r2SCAN meta-GGA predicts that interstitial Nb in HfN (space group Fm-3m) has a partial charge on niobium from Bader analysis of 0.62 e, a magnetic moment on the Nb atom of 0 μB, a defect relaxation volume of 28.3 Å³, a shortest Nb-N interatomic distance of 2.06 Å and a shortest Nb-Hf interatomic distance of 2.25 Å.
DFT-LDA predicts that barium-doped Hf₀.₅Zr₀.₅O₂ in the polar Pca2_1 phase, Ba on 3.12% of cation sites with compensating V_O on 1.56% of O sites ((001) film at +1% biaxial strain, one quasi-random Zr16Hf15BaO63 cell, uniform polarization reversal with oxygen crossing the cation planes, through Pbcm) (remark: the same calculation in r2SCAN+rVV10 missed its lab check; real films switch at far lower fields) has an intrinsic E_c from the steepest slope of the path (forward) of 16.6 MV/cm and an ideal coercive field from the steepest point of the switching energy profile, backward of 16.7 MV/cm.
HSE06-D3(BJ)//r²SCAN+rVV10 with a ωB97M-V cluster correction gives the etch step (*Ge)3GeBr + HCl(g) → (*Ge)2GeBrCl + *GeH (HCl breaking the Ge-Ge back bond) on (111) surface of germanium with one Br atop every top-layer Ge atom (1.25 nm² cell) (remark: r2SCAN+rVV10 missed its lab check on barriers) a ΔE‡ relative to the adsorbed state of 3.60 eV, a transition-state energy relative to the separated reactants of 3.42 eV, a barrier height for the reverse reaction of 1.69 eV and an overall barrier (largest rise from any state to a later one) of 3.60 eV.
PBEsol on HSE06 geometries gives a Sc substitutional on Zr complexed with a N substitutional on O in m-ZrO₂ (charge +1, spin 1/2, on the O site with 3 Zr at a mean 2.09 Å, about C1 symmetry) a sum of N atomic spin populations of 0.71 electrons, a sum of O atomic spin populations of 0.26 electrons, a sum of Sc atomic spin populations of 0.00 electrons and a sum of Zr atomic spin populations of 0.03 electrons.
PBE0-D3(BJ) on r²SCAN+rVV10 geometries predicts that the reaction Si-O + H2S → Si-SH + H-O of one molecule with one Si-O bond in HfSiO₄ with an amorphous structure (at one 1.66 Å bond picked as typical, with the attacked Si bonded to 4 O, and the leaving O to 1 Si and 2 Hf at angles of 100° and 101° to the bond) (remark: a learned potential made the glass; leaves out any barrier to the bond's final parting; a higher saddle may lie on the way) has a calculated gamma-point energy gap of the simulation cell at the TS geometry of 5.27 eV.
DD-r²SCAN predicts that C on B's site next to C on B's site in BN (space group F-43m) (in its lowest form at each charge) (remark: not checked against measurements) has a defect relaxation volume for q = 0 of 2.5 Å³, a min. slope of formation energy vs. (001) biaxial tensile strain across orientational variants of the defect, charge 0 of -141 meV/%, a maximum dE_f/dε over defect orientations for biaxial tensile strain in the (001) plane, charge state 0 of -15 meV/%, a strain sensitivity of the defect formation energy under [110] uniaxial tensile stress, signed minimum over orientations (q = 0) of -100 meV/% and a strain derivative of the defect formation energy for uniaxial stress along [110] (tensile strain positive), charge state 0, maximum over defect orientations of 85 meV/%.
r2SCAN meta-GGA gives an O atom (bonded to 1 In and 3 Zn; 3.86 Å from the defect) at interstitial H (charge +1; as a hydroxyl; nearest metals Zn at 2.4 Å, Zn at 2.4 Å, Zn at 2.5 Å, Zn at 2.6 Å and In at 2.6 Å) in amorphous In-Zn oxide (In:Zn = 1:2) (remark: such values missed their lab check; a learned potential made the glass) a ¹⁷O NMR quadrupolar coupling parameter C_Q of -2.66 MHz and a η (EFG) of 0.65.
HISS predicts that In substituting for Si near the a-SiO₂/a-InGaZnO₄ interface (5.8 Å into the amorphous SiO2 from interface 2, at a site bonded to 4 O, Fermi level at the VBM of amorphous InGaZnO4, against tetragonal In and Si) (remark: one site in one model; not converged with the cell's size; a hybrid's energy for a metal is a doubtful reference; not checked against measurements) has an E_form(q = +2) of 3.68 eV and an E_form(q = +1) of 5.61 eV.
LAK on r²SCAN geometries predicts that an O atom (bonded to 2 Ga and 1 Zn; 2.20 Å from the defect) at an O vacancy (charge 0; the missing O was bonded to 3 Ga; nearest metals Ga at 1.6 Å, Ga at 1.7 Å, Ga at 2.1 Å, Zn at 2.8 Å and Ga at 3.0 Å) in non-crystalline Ga-Zn oxide of metal composition Ga:Zn = 5:1 (remark: such values missed their lab check; a learned potential made the glass) has a ¹⁷O NMR quadrupolar coupling parameter C_Q of 4.25 MHz.
ωB97M-V//ωB97X-D3(BJ) gives the gas-phase silylation Cu(dmap)2 + SiHCl3 → Cu(SiCl3)(dmap) + Hdmap (Hdmap: 1-dimethylamino-2-propanol, dmap: 1-dimethylamino-2-propoxide) (remark: not checked against measurements) an enthalpy of TS 1 of 2 at 298 K relative to the separated reactants, doublet surface of 17.7 kJ mol⁻¹.
TASK predicts that Ga interstitial near the amorphous Al₂O₃/amorphous InGaZn₄O₇ interface (4.6 Å into the amorphous Al2O3 from interface 2, bonded to 4 O at charge +3, bonded to 1 O at charge +1) (remark: one site in one model; shallow levels aren't counted; includes a wider rearrangement of the stack; the defect moves or rebonds away from this site; its depth differs with its charge) has a q for E_VBM ≤ E_F ≤ E_CBM in a-InGaZn₄O₇ of 3 e.
r²SCAN+rVV10 gives Li on Mo's site in 2H-MoTe2 (space group P63/mmc) a shortest Li–Te separation, defect charge 0 of 2.70 Å, a Li off-site displacement, q = 0 of 0.56 Å, a shortest Li–Te separation, defect charge -3 of 2.75 Å and a Li off-site displacement, q = -3 of 0.13 Å.
optB88-vdW//rev-vdW-DF2 gives N₂O* → NO* + N* on Ir(111) precovered with 7.8 Cl/nm² (1.03 nm² cell) (remark: not checked against measurements; the layer rearranges into a higher form than its reference, and a lower one may exist; the search may have missed a lower arrangement of the layer) an energy of reaction with all species adsorbed separately of -0.31 eV.
r²SCAN-D4//ωB97X-D3(BJ) predicts that the gas-phase NbH₂F₃ + AlH₃ ligand-exchange product complex before dissociation into NbH₃F₂ and AlH₂F (singlet) (remark: not checked against measurements) has a 298 K enthalpy referenced to the isolated reactants of -163.0 kJ mol⁻¹.
optB86b-vdW predicts that a bilayer of WSiGeN4 (N-Ge-N-W-N-Si-N from the bottom) on WSiGeN4 (N-Si-N-W-N-Ge-N from the bottom) in AbBcBbA BcCaCcB stacking (sites lettered from the bottom, anions in capitals) (remark: not checked against measurements) has an E_VBM − E_vac (top side) of -5.002 eV and a vacuum-aligned CBM (top-side vacuum reference) of -3.496 eV.
r²SCAN+rVV10 gives a neutral Te atom on Si's site in clean Si(001)-2×1, strained by +3.0% in its plane (2.51 nm² cell) (remark: this method missed its lab check; includes a rearrangement of the surface) an energy of the atom in the outermost layer relative to the ninth layer of -3.00 eV, a ΔE(9→2), negative when favorable of -1.18 eV and a segregation energy from the ninth to the fourth atomic layer (under a dimer row), negative if favourable of -1.82 eV.
PW6B95-D3(BJ)//ωB97X-D3(BJ) predicts that the reaction of Nb(NH₂)Cl₄ with NH₃ to form Nb(NH₂)₂Cl₃ and HCl in the gas phase (remark: the same calculation in ωB97M-V missed its lab check on activation energies; a lower saddle may exist) has a Δ‡H at 298 K (singlet PES, referenced to separated reactants) of 52.6 kJ mol⁻¹.
ωB97M-V/SMD//B3LYP-D4 predicts that the aqueous cleavage of the Si-Si bond of SiH2(NH2)-SiH3 (a cluster model of silicon-rich nitride) by water (3 further explicit waters, in pure water, associative path) (remark: this method missed its lab check; in ωB97M-V/SMD it lies below a neighboring minimum, so is no barrier from that side) has a Gibbs free energy change at 25 °C from the isolated reactants to the third transition state (transfer of hydrogen) of 47.2 kJ mol⁻¹.
r²SCAN ΔSCF gives a Sb vacancy complexed with a Ga vacancy in zinc blende GaSb (space group F-43m, #216) (charge -2, atom: Ga with 4 Sb at 2.64 to 2.68 Å, 4.2 Å from the defect) (remark: such values missed their lab check, which had only other elements; one k-point can split like atoms by about 0.3 eV) a Ga 2p core-electron binding energy shift (ΔCEBE) relative to the pristine lattice of -0.60 eV, an initial-state term of ΔE_B(Ga 2p) (defective minus perfect crystal) of -0.58 eV and a final-state contribution to the Ga 2p core-level shift relative to the perfect crystal of -0.02 eV.
r²SCAN with semicore states gives an O atom (bonded to 1 In and 2 Ga at 1.83 to 2.18 Å) in non-crystalline In-Ga oxide of metal composition In:Ga = 1:5 (defect-free, quenched sample 3) (remark: such values missed their lab check; a learned potential made the glass) a ¹⁷O NMR quadrupolar coupling parameter C_Q of 5.94 MHz.
r2SCAN meta-GGA gives the recoil ejection of Ru from the surface of bare Ru(10-10) surface (kick 25° from the outward normal at a random open azimuth to the Ru atom, which has 8 Ru-Ru bonds to the surface and is outermost, 0.92 nm² cell at 0 K) (remark: this method missed its lab check on differences between elements' cohesive energies; r2SCAN probably overstates the slab's magnetism) a frozen-geometry removal energy E_rem of neutral Ru of 7.68 eV.
r2SCAN meta-GGA predicts that an O vacancy complexed with a Mg substitutional on Si in alpha-quartz SiO₂ (net spin 0 μB at charge 0 and 1 μB at charge -1, in a metastable form at charge 0) (remark: it has rearranged away from the named sites; this method missed its lab check) has a (-/0) charge transition level above the VBM of 3.27 eV and a (-/0) charge transition level below the CBM of 3.33 eV.
RPBE gives H diffusion along the Σ17 (410)[001] symmetric tilt grain boundary in fcc Cu (remark: the same calculation in r2SCAN missed its lab check) an activation energy for migration of interstitial H along [001] of 0.15 eV and an activation energy for migration of interstitial H along [1-40] of 0.47 eV.
RPBE gives Si substituting for Mo at the Σ5 (310)[001] symmetric tilt grain boundary in bcc Mo (one Si atom per 0.31 nm² of boundary, pulled along its normal at 0 K with the lateral lattice held, 52-site bicrystal 5.2 Å across at its narrowest with boundaries 13 Å apart, strain counted from the clean bicrystal's length, tension positive) (remark: not fully relaxed) a σ_nn(ε = 15%) of 16.3 GPa and a σ_nn(ε = 18%) of 12.8 GPa.